Simulation summary

* SnGaAg (Imm2, orthorhombic): DFT-r2SCAN colour parameter L* 87, a* value -1, CIELAB b* 2, chroma in the CIE L*a*b* colour space 2